crystal, symmetry, case, functional, remark, result
Ta₂RuCo₅, Cmmm, "point defect Pd_Ru, 1 in 4", MS-B86bl, -, electronic DOS in a window of about ±0.4 eV centered on the Fermi energy 0.796 states/eV per atom
BaZrAs2O8, C2/m, "Sn substituting for As, 1 in 8", GGA-PBEsol, doubtful: two programs disagree under PBEsol, substitutional energy 2.44 eV
WSi(001) surface, P4/nmm, 11.2 Å film, GGA-PBEsol, -, electronic DOS in a window of about ±0.2 eV centered on the Fermi energy 0.822 states/eV per atom
Pt3Cu4, R3, "Ni substituting for Cu (site 1 of 2), 1 in 16", r²SCAN, -, a 7.011 Å; c-axis lattice parameter 6.553 Å; average distance from the impurity site to the 12 nearest atoms 2.643 Å; atomic volume change ΔΩ/Ω_0 -0.330 %
AgInP₂Se₆, P-31c, "point defect Mg_Ag, 1 in 4", r²SCAN+D3(BJ), -, a 6.505 Å; c-axis lattice parameter 13.39 Å; average distance from the impurity site to the 6 nearest atoms 2.726 Å; atomic volume change ΔΩ/Ω_0 0.492 %
MgSc₃In₂(10-10) surface, P-3m1, 8.6 Å film, HISS, -, electronic DOS in a window of about ±0.2 eV centered on the Fermi energy 0.658 states/eV per atom
Ge₂Si(100) surface, P2₁, "11.7 Å film, hydrogen-capped", TPSS, -, theoretical band gap 1.24 eV
sodalite-type tetracalcium trialuminate, -, "point defect Ti_Ca, 1 in 8", r²SCAN, -, total spin magnetic moment of the cell 2 μB; highest spin magnetic moment among all atomic sites 1.468 μB
Fe₂RhAu, P4/mmm, "point defect Cu_Au, 1 in 8", r²SCAN, -, electronic DOS in a window of about ±0.4 eV centered on the Fermi energy 0.633 states/eV per atom; degree of spin polarisation around E_F -60.54 %; total spin magnetic moment of the cell 57.73 μB; highest spin magnetic moment among all atomic sites 3.272 μB
PdCu₂Sn₂, P-6m2, -, PET-OMat-S (machine-learned potential), -, bulk modulus B_0 97 GPa
FePd₅, -, "slab cut parallel to the (010) plane, about 11 Å thick", GGA-PBEsol, -, a 3.829 Å; unit-cell edge length b 3.883 Å; average nearest-neighbor distance ⟨d_NN⟩ 2.652 Å; geometric thickness (center to center of the outermost atoms) 9.393 Å
LaNi₂Ga, -, "slab cut parallel to the (10-10) plane, about 11 Å thick (on the ordered crystal's own axes), with Y for the outermost La", r²SCAN, -, electronic DOS in a window of about ±0.2 eV centered on the Fermi energy 0.715 states/eV per atom
Sc₄InAl₂N₇, Cm, "neutral point defect V_Sc (site 4 of 4), 42-atom cell", OFR2, doubtful, total spin magnetic moment of the cell 1.038 μB
Si2GeSn, Ama2, -, DFT-LDA, -, cell volume per atom 23.1 Å³ per atom
L12 Au₃Cu, -, "point defect Y_Au, 1 in 24", GGA-PBEsol, -, electronic DOS in a window of about ±0.4 eV centered on the Fermi energy 0.324 states/eV per atom
dicalcium cuprate (Ca₂CuO₃), Immm, "point defect Zr_Ca, 1 in 10", r²SCAN, -, electronic DOS in a window of about ±0.4 eV centered on the Fermi energy 0.213 states/eV per atom
scheelite-type RbO₄I(001) surface, -, 12.9 Å film, TM, -, EA 4.53 eV
V2MoPd, P4/mmm, -, vdW-DF3-opt2, -, electronic DOS in a window of about ±0.2 eV centered on the Fermi energy 1.179 states/eV per atom; avg. Fermi velocity v_F 2.779 10⁵ m/s
wurtz-kesterite copper zinc silicon sulfide, -, "point defect Pb_Cu (site 2 of 2), 1 in 8", r²SCAN, -, a 6.237 Å; unit-cell edge length b 6.534 Å; c-axis lattice parameter 9.634 Å; average distance from the impurity site to the 4 nearest atoms 2.800 Å; atomic volume change ΔΩ/Ω_0 4.534 %
Ba3ZnInGe2, C2/c, -, HSE, doubtful: it includes the strain energy of another functional's geometry, mixing enthalpy with respect to Immm Ba₃Zn₂Ge₂ and Immm Ba₃In₂Ge₂ 1.772 meV/atom
uranium oxyselenide (UOSe), P4/nmm, "(100)-oriented surface, 3.8 Å film", MS0, -, magnetic moment 0.67 Bohr magnetons per atom
Cs₂N₃Br, P4/mbm, -, MACE-MPA-0 (machine-learned potential), -, heat of formation -0.78 eV atom⁻¹
Sr₂Sc₄SO₇, C2/m, -, HSE, -, theoretical band gap 3.03 eV
Ti₃Nb(010) surface, Amm2, 9.5 Å film, GGA-PBEsol, -, electronic DOS in a window of about ±0.2 eV centered on the Fermi energy 1.508 states/eV per atom
V₈Ga₂C₃N₃, P-3m1, -, HSE, -, electronic DOS in a window of about ±0.4 eV centered on the Fermi energy 0.407 states/eV per atom
MgZnO₂(100) surface, P-4m2, 8.1 Å film, r²SCAN, -, γ_surf 1.33 J m⁻²
GeSiO₄(001) surface, P-42₁m, 5.6 Å film, revTPSS, -, "theoretical direct gap E_g,dir 3.446 eV"
YCuIn5, P4/mmm, "neutral In-on-Cu antisite, 28-atom cell", r²SCAN, -, mean radial displacement of the defect's first coordination shell (positive outward) 0.144 Å; maximum change in position of a host atom 0.147 Å
Ca₆ZnAl, C2/m, "neutral point defect V_Ca (13-fold site), 32-atom cell, from the pure elements", DFT-LDA, doubtful: it includes the strain energy of another functional's geometry, energy of formation 1.94 eV
Nb4Mn6SiGe, P-3m1, -, PET-OMat-S (machine-learned potential), -, bulk modulus B_0 158 GPa
GdDyV₂O₈, I-4m2, -, PBE0, doubtful: it includes the strain energy of another functional's geometry, mixing enthalpy with respect to I41/amd GdVO₄ and I41/amd DyVO₄ -7.798 meV/atom
Ag₂Cu₂In, R-3m, -, r²SCAN+D3(BJ)-ATM, -, electronic DOS in a window of about ±0.2 eV centered on the Fermi energy 0.273 states/eV per atom